Calculated properties

According to transition-state theory on PBEsol, a single Bi adatom at a close-packed step of Nb(110) (remark: the same calculation in r2SCAN+rVV10 missed its lab check on barriers; the prefactor is assumed, and may be tenfold off) has a rate per path of descending the step by exchange (25 °C) of 0.013 s⁻¹, a rate per path of descending the step by exchange (100 °C) of 8.0 s⁻¹, a rate per path of descending the step by exchange (250 °C) of 13000 s⁻¹ and a rate per path of descending the step by exchange (400 °C) of 750000 s⁻¹.

At the transition-state theory on PBEsol level, a single Cr atom adsorbed at the B step edge (triangular microfacet) of Rh(111) (remark: the same calculation in r2SCAN+rVV10 missed its lab check on barriers; the search for paths was incomplete; a saddle lies slightly off the traced path; the prefactor is assumed, and may be tenfold off) shows a rate per path of descending the step by exchange (25 °C) of 1.2e+09 s⁻¹, a rate per path of descending the step by exchange (100 °C) of 5.5e+09 s⁻¹, a rate per path of descending the step by exchange (250 °C) of 3.2e+10 s⁻¹ and a rate per path of descending the step by exchange (400 °C) of 8.6e+10 s⁻¹.

According to transition-state theory on RPBE with r2SCAN+rVV10's prefactor, a single Hf atom adsorbed at the B step edge (triangular microfacet) of Cu(111) (remark: the same calculation in r2SCAN+rVV10 missed its lab check on barriers; the adatom is metastable, as it's lower once it enters or rearranges the surface; the prefactor is assumed, and may be tenfold off; only a scale, as the barrier is under 3 kT) has a rate per path of descending the step by exchange (25 °C) of 2.7e+11 s⁻¹, a rate per path of descending the step by exchange (100 °C) of 3.9e+11 s⁻¹, a rate per path of descending the step by exchange (250 °C) of 5.8e+11 s⁻¹ and a rate per path of descending the step by exchange (400 °C) of 7.3e+11 s⁻¹.

According to transition-state theory on PBEsol with r2SCAN+rVV10's prefactor, a single Ni adatom at a close-packed step of Ir(100) (remark: the same calculation in r2SCAN+rVV10 missed its lab check on barriers; functionals disagree on its spin; the prefactor is assumed, and may be tenfold off) has a rate per path of descending the step by exchange (25 °C) of 1.1e-17 s⁻¹, a rate per path of descending the step by exchange (100 °C) of 9.7e-12 s⁻¹, a rate per path of descending the step by exchange (250 °C) of 5.6e-05 s⁻¹ and a rate per path of descending the step by exchange (400 °C) of 0.32 s⁻¹.

At the transition-state theory on PBEsol level, a single Pt atom adsorbed at the B step edge (triangular microfacet) of Ti(0001) (remark: the same calculation in r2SCAN+rVV10 missed its lab check on barriers; the prefactor is assumed, and may be tenfold off) shows a rate per path of descending the step by exchange (25 °C) of 4.6e+07 s⁻¹, a rate per path of descending the step by exchange (100 °C) of 4e+08 s⁻¹, a rate per path of descending the step by exchange (250 °C) of 4.6e+09 s⁻¹ and a rate per path of descending the step by exchange (400 °C) of 1.8e+10 s⁻¹.

At the transition-state theory on r2SCAN+rVV10 with PBEsol's prefactor level, a single Ti atom adsorbed at the B step edge (triangular microfacet) of Ru(0001) (remark: this method missed its lab check on barriers; the program warned about an electronic state; the slab's magnetism may be an artefact; the prefactor is assumed, and may be tenfold off) shows a rate per path of descending the step by exchange (25 °C) of 340 s⁻¹, a rate per path of descending the step by exchange (100 °C) of 35000 s⁻¹, a rate per path of descending the step by exchange (250 °C) of 7.1e+06 s⁻¹ and a rate per path of descending the step by exchange (400 °C) of 1.4e+08 s⁻¹.

At the transition-state theory on r2SCAN+rVV10 level, a single W atom adsorbed at the B step edge (triangular microfacet) of Mg(0001) (remark: this method missed its lab check on barriers; the search for paths was incomplete; the adatom is metastable, as it's lower once it enters or rearranges the surface; a saddle lies slightly off the traced path; functionals disagree on its spin; the prefactor is assumed, and may be tenfold off; only a scale, as the barrier is under 3 kT) shows a rate per path of descending the step by exchange (25 °C) of 8.9e+11 s⁻¹, a rate per path of descending the step by exchange (100 °C) of 9.4e+11 s⁻¹, a rate per path of descending the step by exchange (250 °C) of 1e+12 s⁻¹ and a rate per path of descending the step by exchange (400 °C) of 1e+12 s⁻¹.

According to transition-state theory on PBEsol with r2SCAN+rVV10's prefactor, a single Ru atom adsorbed at the B step edge (triangular microfacet) of Ag(111) (remark: the same calculation in r2SCAN+rVV10 missed its lab check on barriers; the adatom is metastable, as it's lower once it enters or rearranges the surface; the prefactor is assumed, and may be tenfold off; only a scale, as the barrier is under 3 kT) has a rate per path of descending the step by exchange (25 °C) of 1.5e+12 s⁻¹, a rate per path of descending the step by exchange (100 °C) of 1.6e+12 s⁻¹, a rate per path of descending the step by exchange (250 °C) of 1.6e+12 s⁻¹ and a rate per path of descending the step by exchange (400 °C) of 1.6e+12 s⁻¹.